Within r²SCAN, the (010) surface of Sr2Zr5N8 (space group Cm) is found to have a surface energy of 1.95 J/m2.
CaSn<sub>2</sub>N<sub>2</sub> (space group #166) was studied in r²SCAN+rVV10, where its density equals 5.56 g/cm³, its energy above competing phases equals 98 meV/atom and its cohesive energy equals 4.21 eV/atom.
The (100) surface of GdSiPN4 (space group I-4) was studied in r²SCAN, where its surface energy equals 1.99 J/m2.
Within r²SCAN, a (100)-oriented AgMg<sub>8</sub>Cd<sub>7</sub>Te<sub>16</sub> surface (space group #81) is found to have a surface energy of 0.32 J/m2.
Pt<sub>8</sub>AlSnGe<sub>6</sub> (space group #6) was studied in r²SCAN, where its energy above competing phases equals 17 meV/atom.
Within r²SCAN+rVV10, Al<sub>5</sub>As<sub>3</sub>S<sub>3</sub> (space group #7) is found to have a shear modulus of 32 GPa and a Young's modulus of 81 GPa.
Hf<sub>4</sub>In<sub>3</sub>C<sub>2</sub> (space group #187) was studied in r²SCAN, where its magnetic moment equals 0.00 μB/atom.
Within r²SCAN+rVV10, BaYO2 (space group P63/mmc) is found to have a shear modulus of 58 GPa and a Young's modulus of 144 GPa.
KAg2VO4 (space group I4/mcm) was studied in HSE06, where its calculated band gap equals 3.15 eV.
BaY3Pt4 (space group Pmmn) was studied in PBEsol, where its bulk modulus equals 63 GPa.
Within r²SCAN, MgSc<sub>6</sub>C<sub>2</sub>O<sub>6</sub> (space group #225) is found to have a volume of 11.8 Å³/atom.
a (210)-oriented sulphur trioxide surface (space group #122) was studied in r²SCAN, where its surface energy equals 0.02 J/m2.
The (130) surface of Pa3GeSe2 (space group Immm) was studied in r²SCAN+D4, where its work function equals 3.00 eV.
Within r²SCAN, a (201)-oriented LaAl<sub>4</sub>C<sub>3</sub>N surface (space group #12) is found to have an adsorption energy of whole CH4 in r2SCAN of -0.19 eV.
Within RPBE against the same mixture relaxed again, Lu<sub>6</sub>PtGe<sub>2</sub>Si<sub>8</sub> (space group #25) (compare: mixture) is found to have an energy in RPBE above the mixture of its competing phases of 29 meV per atom.
Within r²SCAN, ThGa<sub>3</sub> (space group #194) is found to have a volume of 20.6 Å³/atom.
Within r²SCAN, WNi<sub>9</sub>Pt<sub>2</sub> (space group #71) is found to have a largest atomic moment of 0.86 μB, a magnetisation of 0.41 T, a size of the spin polarisation at Fermi level of 71 % and a lead of parallel spins over the best other order of 8 meV per magnetic atom.
Within r²SCAN, B4C (space group Cm) is found to have a shear modulus of 212 GPa and a Young's modulus of 495 GPa. In the lab, B4C (R-3m) shows a shear modulus of 188 GPa (ceramic, hot pressed, 21.7 wt% C). In the lab, B4C (rhombohedral, R-3m) shows a Young's modulus of 445 GPa (298 K).
Within r²SCAN+rVV10, NiHfF<sub>7</sub> (space group #4) is found to have a largest atomic moment of 0.87 μB and a magnetisation of 0.11 T.
Within r²SCAN, NaBaAgSiO<sub>4</sub> (space group #19) is found to have a density of 4.72 g/cm³, an energy above competing phases of 84 meV/atom and a cohesive energy of 5.07 eV/atom.
Within r²SCAN+rVV10, a (110)-oriented thorium monosilicide surface (space group #141) is found to have a surface energy of 1.35 J/m2.
In<sub>3</sub>GaO<sub>6</sub> (space group #33) was studied in the study of doping limits (r²SCAN, against HSE06's band edges), where its p-type doping limit above the valence-band top equals 1.59 eV and its n-type doping limit below the conduction-band bottom equals -1.65 eV.
Co<sub>4</sub>Ni<sub>15</sub>Zn (space group #123) was studied in r²SCAN, where its magnetic moment equals 0.90 μB/atom.
Within HSE06, SiOS3 (space group R-3) is found to have a calculated band gap of 3.35 eV.